AlB5N5P in Cm / PET-MAD-S 1.6+D3(BJ) (machine-learned potential) / formation energy per atom: -1.0 eV atom⁻¹
PbZnSi in P63/mmc / LAK (remark: doubtful: it includes the strain energy of another functional's geometry) / formation energy per atom: 0.7 eV atom⁻¹
KCu4Se3 in P4/mmm / PET-OMAD-S (machine-learned potential) / formation energy per atom: -0.4 eV atom⁻¹
LuYOsMg in F-43m / PET-MAD-S 1.6 (machine-learned potential) / formation energy per atom: -0.2 eV atom⁻¹